Calculated properties

Formula, Case, Method, Remark, d(B–O) of the new bond in the product [Å]
α-cristobalite SiO2(101) with a single-silanol density of 4.9 nm⁻², "reaction O-H* + BCl3 + NMe3 → O-BCl2* + NMe3·HCl (first ligand exchange), cell area 1.63 nm²", r²SCAN+rVV10, other bonds change too, 1.33